Computed values

crystal & case & method & remark & ²H C_Q [MHz] & EFG asymmetry parameter η \\
\hline
a-InGaZnO$_{4}$ at a low density of 5.53 g/cm³ & H atom (neighbours Ga at 1.60 Å (which has 3 O), In at 2.15 Å (5 O); nearest O at 2.61 and 2.71 Å) at an O vacancy holding one H (charge +1; as H on metal; the missing O was bonded to 1 In and 2 Ga; nearest metals Ga at 1.7 Å, In at 2.2 Å, Ga at 2.5 Å, Zn at 3.0 Å and Ga at 3.5 Å) & r2SCAN & such values missed their lab check, which had only other elements; a learned potential made the glass & 0.070 & 0.20 \\
amorphous In-Zn mixed oxide with a molar In-to-Zn ratio of 1:1 & H atom (neighbours In at 1.83 Å (which has 4 O), In at 1.98 Å (5 O); nearest O at 2.44 and 2.54 Å) at an O vacancy holding two H (charge 0; as two H on metals; the missing O was bonded to 4 In; nearest metals In at 2.1 Å, In at 2.1 Å, In at 2.3 Å, In at 2.5 Å and In at 3.5 Å) & r2SCAN & such values missed their lab check, which had only other elements; a learned potential made the glass; includes a lasting rearrangement of the glass & 0.065 & 0.13 \\
amorphous In2O3 & H atom (of a hydroxyl; nearest O at 0.989 and 1.69 Å; its O has In at 2.20 Å (which has 6 O), In at 2.21 Å (5 O), In at 2.36 Å (5 O)) at interstitial H (charge -1; as a hydroxyl; nearest metals In at 2.2 Å, In at 2.4 Å, In at 2.5 Å, In at 3.0 Å and In at 3.4 Å) & HSE06 on r2SCAN geometries & such values missed their lab check, which had only other elements; a learned potential made the glass; it may ionize in a larger cell; metals trap two of the electrons, and in HSE06 such forms are almost never as stable as charge +1 & 0.225 & 0.06 \\
amorphous In-Zn oxide (In:Zn = 1:3) & H atom (neighbours In at 1.73 Å (which has 5 O), Zn at 1.73 Å (3 O); nearest O at 2.23 and 2.53 Å) at an O vacancy holding one H (charge -1; as H on metal; the missing O was bonded to 3 In and 1 Zn; nearest metals In at 1.7 Å, Zn at 2.0 Å, Zn at 2.2 Å, Zn at 2.7 Å and Zn at 3.0 Å) & HSE06 on r2SCAN geometries & such values missed their lab check, which had only other elements; a learned potential made the glass; it may ionize in a larger cell; metals trap two of the electrons, and in HSE06 such forms are almost never as stable as charge +1 & 0.084 & 0.20 \\
amorphous In-Ga-Zn oxide (In:Ga:Zn = 1:2:1) & H atom (neighbours Zn at 1.55 Å (which has 4 O), Ga at 2.06 Å (4 O); nearest O at 2.43 and 2.44 Å) at interstitial H (charge -1; as H on metal; nearest metals Zn at 1.5 Å, Ga at 2.1 Å, In at 3.3 Å, Zn at 3.4 Å and Ga at 3.5 Å) & HSE06 on r2SCAN geometries & such values missed their lab check, which had only other elements; a learned potential made the glass; usually not the lowest form at this charge; includes a lasting rearrangement of the glass & 0.075 & 0.24 \\
amorphous In-Ga-Zn oxide (In:Ga:Zn = 2:2:1) & H atom (of a hydroxyl; nearest O at 0.995 and 1.62 Å; its O has Zn at 1.91 Å (which has 4 O), Ga at 1.98 Å (5 O), Zn at 2.46 Å (5 O)) at interstitial H (charge -1; as a hydroxyl; nearest metals Zn at 2.3 Å, Zn at 2.4 Å, Ga at 2.7 Å, Zn at 2.7 Å and Ga at 2.7 Å) & HSE06 on r2SCAN geometries & such values missed their lab check, which had only other elements; a learned potential made the glass; the structure isn't a minimum in HSE06; metals trap two of the electrons, and in HSE06 such forms are almost never as stable as charge +1 & 0.197 & 0.07 \\
amorphous In-Ga mixed oxide with a molar In-to-Ga ratio of 2:1 & H atom (neighbours In at 1.94 Å (which has 5 O), In at 1.94 Å (5 O); nearest O at 2.52 and 2.60 Å) at an O vacancy holding one H (charge +1; as H on metal; the missing O was bonded to 3 In and 1 Ga; nearest metals In at 2.1 Å, Ga at 2.1 Å, In at 2.4 Å, In at 2.6 Å and In at 3.3 Å) & HSE06 on r2SCAN geometries & such values missed their lab check, which had only other elements; a learned potential made the glass & 0.037 & 0.88 \\
amorphous In-Ga-Zn-O (In:Ga:Zn = 1:4:1) & H atom (of a hydroxyl; nearest O at 0.991 and 1.71 Å; its O has Ga at 2.01 Å (which has 5 O), Ga at 2.11 Å (6 O), In at 2.25 Å (5 O)) at an O vacancy holding two H (charge +2; as one H on metal and a hydroxyl; the missing O was bonded to 3 Ga; nearest metals Ga at 1.8 Å, Ga at 2.4 Å, Ga at 2.8 Å, Ga at 2.9 Å and Ga at 3.1 Å) & HSE06 on r2SCAN geometries & such values missed their lab check, which had only other elements; a learned potential made the glass & 0.215 & 0.05 \\
amorphous In-Ga-Zn-O (In:Ga:Zn = 1:3:6) & H atom (neighbours Zn at 1.62 Å (which has 4 O), Ga at 1.88 Å (3 O); nearest O at 2.55 and 2.61 Å) at an O vacancy holding one H (charge -1; as H on metal; the missing O was bonded to 2 Ga and 1 Zn; nearest metals Ga at 1.8 Å, Zn at 2.0 Å, Ga at 2.4 Å, Zn at 2.5 Å and Zn at 3.1 Å) & HSE06 on r2SCAN geometries & such values missed their lab check, which had only other elements; a learned potential made the glass; it may ionize in a larger cell; metals trap two of the electrons, and in HSE06 such forms are almost never as stable as charge +1 & 0.080 & 0.07 \\
amorphous In-Zn mixed oxide with a molar In-to-Zn ratio of 2:1 & H atom (neighbours Zn at 1.74 Å (which has 4 O), In at 1.89 Å (4 O); nearest O at 2.73 and 2.82 Å) at an O vacancy holding one H (charge +1; as H on metal; the missing O was bonded to 2 In and 2 Zn; nearest metals In at 2.1 Å, Zn at 2.2 Å, Zn at 2.6 Å, In at 2.6 Å and Zn at 3.3 Å) & r2SCAN & such values missed their lab check, which had only other elements; a learned potential made the glass & 0.063 & 0.16 \\
amorphous In-Ga-Zn-O (In:Ga:Zn = 2:1:2) & H atom (neighbours Zn at 1.63 Å (which has 3 O), Zn at 1.72 Å (3 O); nearest O at 2.85 and 2.87 Å) at an O vacancy holding two H (charge 0; as two H on metals; the missing O was bonded to 1 In, 1 Ga and 2 Zn; nearest metals Zn at 2.0 Å, Zn at 2.0 Å, Ga at 2.5 Å, In at 2.8 Å and Zn at 3.1 Å) & HSE06 on r2SCAN geometries & such values missed their lab check, which had only other elements; a learned potential made the glass; includes a lasting rearrangement of the glass & 0.059 & 0.59 \\
amorphous In-Ga-Zn-O (In:Ga:Zn = 4:1:1) & H atom (neighbours In at 1.85 Å (which has 5 O), In at 1.91 Å (5 O); nearest O at 2.56 and 2.64 Å) at interstitial H (charge -1; as H on metal; nearest metals In at 1.8 Å, In at 1.9 Å, Zn at 3.1 Å, In at 3.3 Å and Ga at 3.3 Å) & r2SCAN & such values missed their lab check, which had only other elements; a learned potential made the glass; usually not the lowest form at this charge & 0.074 & 0.05 \\
amorphous In-Ga-Zn-O (In:Ga:Zn = 1:1:4) & H atom (of a hydroxyl; nearest O at 0.976 and 1.95 Å; its O has Ga at 1.89 Å (which has 4 O), Zn at 2.05 Å (3 O), Zn at 2.26 Å (5 O)) at interstitial H (charge -1; as a hydroxyl; nearest metals Zn at 2.4 Å, Zn at 2.5 Å, Ga at 2.5 Å, Ga at 2.8 Å and In at 3.2 Å) & HSE06 on r2SCAN geometries & such values missed their lab check, which had only other elements; a learned potential made the glass; it may ionize in a larger cell; metals trap two of the electrons, and in HSE06 such forms are almost never as stable as charge +1; includes a lasting rearrangement of the glass & 0.266 & 0.02 \\
amorphous In-Ga-Zn-O (In:Ga:Zn = 4:2:3) & H atom (of a hydroxyl; nearest O at 0.971 and 2.55 Å; its O has In at 2.22 Å (which has 6 O), In at 2.29 Å (6 O), In at 2.36 Å (7 O)) at interstitial H (charge +1; as a hydroxyl; nearest metals In at 2.7 Å, Ga at 2.7 Å, In at 2.8 Å, In at 2.8 Å and Ga at 3.2 Å) & HSE06 on r2SCAN geometries & such values missed their lab check, which had only other elements; a learned potential made the glass & 0.288 & 0.03 \\
amorphous In-Ga mixed oxide with a molar In-to-Ga ratio of 1:5 & H atom (of a hydroxyl; nearest O at 0.978 and 1.90 Å; its O has Ga at 1.87 Å (which has 5 O), In at 2.19 Å (5 O)) at interstitial H (charge +1; as a hydroxyl; nearest metals Ga at 2.4 Å, Ga at 2.5 Å, In at 2.7 Å, Ga at 2.8 Å and Ga at 3.0 Å) & r2SCAN & such values missed their lab check, which had only other elements; a learned potential made the glass & 0.255 & 0.06 \\
amorphous In-Ga-Zn-O (In:Ga:Zn = 2:1:1) & H atom (neighbours Ga at 1.71 Å (which has 3 O), Zn at 1.85 Å (4 O), In at 2.23 Å (5 O); nearest O at 2.51 and 2.59 Å) at an O vacancy holding two H (charge +2; as one H on metal and a hydroxyl; the missing O was bonded to 1 In, 1 Ga and 1 Zn; nearest metals Ga at 1.8 Å, Zn at 2.1 Å, In at 2.1 Å, Ga at 3.0 Å and Zn at 3.6 Å) & r2SCAN & such values missed their lab check, which had only other elements; a learned potential made the glass; includes a lasting rearrangement of the glass; the sign means little, as η is near 1 & 0.038 & 0.95 \\